α-cristobalite SiO2(101) slab with single (Q3) silanols at a coverage of 4.9 nm⁻², C atom (in C8H17FeN2; bonded to 3 H and C; C-C 1.50 Å) of the adsorbed product of the step O-H* + Fe(iPr-amd)2 → O-Fe(iPr-amd)* + HiPr-amd (iPr-amd = N,N'-diisopropylacetamidinato), areal coverage of 0.61 per square nanometer by PBEsol ΔSCF on r2SCAN+rVV10 geometries (remark: not checked against measurements; the product may have lower forms; less sure, as electrons probably drifted into a level that the hole pulls down) -> core-level C 1s binding-energy shift (relative to C bonded to 4 H in gaseous CH4) -0.09 eV